With PBE, we obtain for LiZrRuSb (F-43m) a magnetic moment of 0.00 μB/atom.